When the 96 O atoms in amorphous InGaZnO4 of low density (5.24 g/cm³) (defect-free, quenched sample 4) is calculated with r²SCAN (remark: such values missed their lab check; a learned potential made the glass), the overall mean magnitude of the ¹⁷O NMR quadrupolar coupling C_Q is 4.26 MHz, the average magnitude of C_Q(¹⁷O) for the 69 O atoms bonded to 3 metals is 4.96 MHz and the average magnitude of C_Q(¹⁷O) for the 27 O atoms bonded to 4 metals is 2.46 MHz.